Simulation summary

gadolinium pyrogermanate (Fd-3m, no. 227), temperature: 300 by r2SCAN → 4-phonon to total scattering rate ratio for heat-carrying modes (phonon BTE, r2SCAN, 300 K) 9.2 %, phonon mean free path at which the normalized cumulative κL reaches 0.5 (BTE with r2SCAN, T = 300 K) 60.7 nm
Ba₄Sn₁₉Zn₄ (I-43m, no. 217), temperature: 300 by r²SCAN+rVV10 → 4-phonon to total scattering rate ratio for heat-carrying modes (phonon BTE, r2SCAN, 300 K) 20.0 %
CoS₄Zn₃ (I-42m, no. 121), temperature: 300 by r2SCAN → 4-phonon to total scattering rate ratio for heat-carrying modes (phonon BTE, r2SCAN, 300 K) 20.5 %, phonon mean free path at which the normalized cumulative κL reaches 0.5 (BTE with r2SCAN, T = 300 K) 406.2 nm
Cu₃O₆Pd₂Pt (Pmna, no. 53), temperature: 300 by r2SCAN → 4-phonon to total scattering rate ratio for heat-carrying modes (phonon BTE, r2SCAN, 300 K) 9.5 %, phonon mean free path at which the normalized cumulative κL reaches 0.5 (BTE with r2SCAN, T = 300 K) 203.9 nm, lattice thermal conductivity enhancement on isotopic purification at 300 K (r2SCAN) 4.5 %
Ge₂MnO₆ (Pnnm, no. 58), temperature: 300, grain: 20 by r2SCAN → 4-phonon to total scattering rate ratio for heat-carrying modes (phonon BTE, r2SCAN, 300 K) 2.8 %, phonon mean free path at which the normalized cumulative κL reaches 0.5 (BTE with r2SCAN, T = 300 K) 81.1 nm
Ba₂O₉Re₂ (Pnma, no. 62), temperature: 300 by r2SCAN → 4-phonon to total scattering rate ratio for heat-carrying modes (phonon BTE, r2SCAN, 300 K) 17.0 %, phonon mean free path at which the normalized cumulative κL reaches 0.5 (BTE with r2SCAN, T = 300 K) 1.3 nm
Cu₁₀Mn₃S₈ (Cc, no. 9), temperature: 300 by r2SCAN → 4-phonon to total scattering rate ratio for heat-carrying modes (phonon BTE, r2SCAN, 300 K) 15.6 %, phonon mean free path at which the normalized cumulative κL reaches 0.5 (BTE with r2SCAN, T = 300 K) 13.6 nm
BS₈W₃ (Pmc2₁, no. 26), temperature: 300 by r²SCAN+rVV10 → 4-phonon to total scattering rate ratio for heat-carrying modes (phonon BTE, r2SCAN, 300 K) 11.0 %, phonon mean free path at which the normalized cumulative κL reaches 0.5 (BTE with r2SCAN, T = 300 K) 103.7 nm
B₂TcY (Pnma, no. 62), temperature: 300 by r2SCAN → 4-phonon to total scattering rate ratio for heat-carrying modes (phonon BTE, r2SCAN, 300 K) 2.8 %, phonon mean free path at which the normalized cumulative κL reaches 0.5 (BTE with r2SCAN, T = 300 K) 104.5 nm
Mg₂O₃V (I4/mmm, no. 139), temperature: 300 by r2SCAN → 4-phonon to total scattering rate ratio for heat-carrying modes (phonon BTE, r2SCAN, 300 K) 8.4 %, phonon mean free path at which the normalized cumulative κL reaches 0.5 (BTE with r2SCAN, T = 300 K) 32.4 nm, lattice thermal conductivity enhancement on isotopic purification at 300 K (r2SCAN) 4.0 %
IrO₆RbTa (Imm2, no. 44), temperature: 300 by r2SCAN → 4-phonon to total scattering rate ratio for heat-carrying modes (phonon BTE, r2SCAN, 300 K) 13.0 %, phonon mean free path at which the normalized cumulative κL reaches 0.5 (BTE with r2SCAN, T = 300 K) 3.5 nm
Sn11As4 (F-43m), temperature: 300 by r²SCAN+rVV10 → 4-phonon to total scattering rate ratio for heat-carrying modes (phonon BTE, r2SCAN, 300 K) 17.7 %, phonon mean free path at which the normalized cumulative κL reaches 0.5 (BTE with r2SCAN, T = 300 K) 144.2 nm, gain in phonon thermal conductivity at 300 K on removing isotope scattering (r2SCAN with a dispersion correction) 2.6 %
CoS₂Zn (R3m, no. 160), temperature: 300 by r²SCAN+rVV10 → 4-phonon to total scattering rate ratio for heat-carrying modes (phonon BTE, r2SCAN, 300 K) 21.8 %, phonon mean free path at which the normalized cumulative κL reaches 0.5 (BTE with r2SCAN, T = 300 K) 408.1 nm
Mg4B6O13 (I-43m), temperature: 300 by r2SCAN → 4-phonon to total scattering rate ratio for heat-carrying modes (phonon BTE, r2SCAN, 300 K) 3.0 %
PtSe (P4₂/mbc, no. 135), temperature: 300 by r2SCAN → 4-phonon to total scattering rate ratio for heat-carrying modes (phonon BTE, r2SCAN, 300 K) 8.9 %, phonon mean free path at which the normalized cumulative κL reaches 0.5 (BTE with r2SCAN, T = 300 K) 187.3 nm
Cu₃GeO₄ (C2/m, no. 12), temperature: 300 by r2SCAN → 4-phonon to total scattering rate ratio for heat-carrying modes (phonon BTE, r2SCAN, 300 K) 10.0 %, phonon mean free path at which the normalized cumulative κL reaches 0.5 (BTE with r2SCAN, T = 300 K) 110.0 nm
InGa4S5 (Pnnm), temperature: 300 by r²SCAN+rVV10 → 4-phonon to total scattering rate ratio for heat-carrying modes (phonon BTE, r2SCAN, 300 K) 7.0 %, phonon mean free path at which the normalized cumulative κL reaches 0.5 (BTE with r2SCAN, T = 300 K) 65.7 nm
B₂OS₂ (P-3m1, no. 164), temperature: 300 by r²SCAN+rVV10 → 4-phonon to total scattering rate ratio for heat-carrying modes (phonon BTE, r2SCAN, 300 K) 8.0 %, phonon mean free path at which the normalized cumulative κL reaches 0.5 (BTE with r2SCAN, T = 300 K) 154.6 nm
SrCaCo2N2 (Pmmm), temperature: 300 by r2SCAN → 4-phonon to total scattering rate ratio for heat-carrying modes (phonon BTE, r2SCAN, 300 K) 8.9 %, phonon mean free path at which the normalized cumulative κL reaches 0.5 (BTE with r2SCAN, T = 300 K) 45.7 nm
Fe₄Sb₁₂Th (Im-3, no. 204), temperature: 300 by r2SCAN → 4-phonon to total scattering rate ratio for heat-carrying modes (phonon BTE, r2SCAN, 300 K) 8.3 %
Eu2Ta4WMoS12 (Amm2), temperature: 300 by r2SCAN → 4-phonon to total scattering rate ratio for heat-carrying modes (phonon BTE, r2SCAN, 300 K) 6.5 %, phonon mean free path at which the normalized cumulative κL reaches 0.5 (BTE with r2SCAN, T = 300 K) 58.0 nm
barium manganite (Pnma, no. 62), temperature: 300 by r2SCAN → 4-phonon to total scattering rate ratio for heat-carrying modes (phonon BTE, r2SCAN, 300 K) 14.7 %, phonon mean free path at which the normalized cumulative κL reaches 0.5 (BTE with r2SCAN, T = 300 K) 24.5 nm
N₂WZn (P3m1, no. 156), temperature: 300 by r2SCAN → 4-phonon to total scattering rate ratio for heat-carrying modes (phonon BTE, r2SCAN, 300 K) 9.2 %, phonon mean free path at which the normalized cumulative κL reaches 0.5 (BTE with r2SCAN, T = 300 K) 41.4 nm
hexagonal nickel(II) sulfide, temperature: 300 by r2SCAN → 4-phonon to total scattering rate ratio for heat-carrying modes (phonon BTE, r2SCAN, 300 K) 7.0 %, phonon mean free path at which the normalized cumulative κL reaches 0.5 (BTE with r2SCAN, T = 300 K) 12.1 nm, lattice thermal conductivity enhancement on isotopic purification at 300 K (r2SCAN) 1.9 %